First-principles data

With PBEsol, we obtain for Ti3MoN2 (Imm2) (+1.5% uniaxial strain along [001]) a density of states within about 0.2 eV of the Fermi energy of 0.693 states/eV per atom, an energy relative to the unstrained structure of 1.769 meV/atom and a uniaxial stress (tension positive) of 3.307 GPa.

With PBEsol, we obtain for tetragonal NiCu<sub>2</sub> (I4/mmm, tetragonal) (remark: doubtful) a density of states within about 0.2 eV of the Fermi energy of 0.640 states/eV per atom.

With LDA, we obtain for mitrofanovite Pt<sub>3</sub>Te<sub>4</sub> (-0.8% biaxial strain parallel to (0001)) a density of states within about 0.2 eV of the Fermi energy of 0.326 states/eV per atom, an energy relative to the unstrained structure of 1.529 meV/atom and an average of the two in-plane principal stresses (tension taken as positive) of -1.318 GPa.

With r2SCAN, we obtain for omega-phase Ti (external pressure of 8 GPa) (remark: doubtful: the average over energy may be far from the value at the Fermi level itself, and can even change the other way) a density of states within about 0.2 eV of the Fermi energy of 0.792 states/eV per atom.